hybrid DFT (HSE06) gives ordered FrI0.5Br0.5 (R-3m, #166) a computed least direct gap of 4.60 eV, a computed band gap with spin-orbit coupling of 4.25 eV and a computed least direct gap with spin-orbit coupling of 4.25 eV.

DFT (r2SCAN) gives RhPt6Sn (P4/mmm, #123) an electrons per atom (filled shells, Sn 5p) of 2.6 and a band centre from the Fermi level (filled shells, Sn 5p) of -5.30 eV.

DFT (r2SCAN) gives Co2MnGe (P4/mmm, #123) a log moment slope with log volume of 0.31 and a hydrostatic bulk modulus of 207 GPa.

r2SCAN+rVV10 shifted to the HSE06 gap gives H3SI (R3m, #160) a refractive index at 589 nm (across c) of 2.26 and a refractive index at 589 nm (along c) of 1.99.

DFT (r2SCAN) gives Ca2ZnZrS5 (Cmc21, #36) a hole mass (along c) of 0.35 m_e, a hole mass (along a) of 0.95 m_e and a hole mass (along b) of 1.3 m_e.

DFT (r2SCAN) predicts that Au6Ga2Sb (C2/m, #12) has an electrons per atom (filled shells, Sb 5s) of 1.8, a band centre from the Fermi level (filled shells, Sb 5s) of -9.28 eV, an electrons per atom (filled shells, Sb 5p) of 3.4 and a band centre from the Fermi level (filled shells, Sb 5p) of -3.52 eV.

DFT (r2SCAN) predicts that Ca2RhIn8 (P4/mmm, #123) (remark: metallic, and in good metals electrons carry most of the heat) has a bulk over shear modulus of 1.70, a longitudinal sound speed of 3.76 km/s, a transverse sound speed of 2.16 km/s, a mean sound speed of 2.40 km/s, a Debye temperature of 247 K and a minimum lattice thermal conductivity of 0.54 W/(m K).

DFT (r2SCAN) gives Sr2Au3SnGe4 (P-4m2) a permittivity at 633 nm (ε1) of 1.5 and a permittivity at 633 nm (ε2) of 19.